Calculated properties

With DFT-r2SCAN, we obtain for Re dissolved in cubic AlOs [Pm-3m] (element-rich limits at μi = μi(pure element) or where a vacancy formation energy reaches zero, other compounds neglected) (remark: this method missed its lab check; this route is in doubt) an equilibrium activation energy Q for diffusion via Os vacancies in the Os-rich limit, measured from its lowest-energy site of 5.02 eV and an equilibrium activation energy for diffusion by the Os vacancy mechanism, relative to its most stable site (Al-rich limit) of 3.31 eV.